Computed values

Crystal & Symmetry & Functional & Volume [Å³ per atom] \\
\hline
La4SiSe2S & P2/m, No. 10 & r²SCAN+rVV10 & 28.1 \\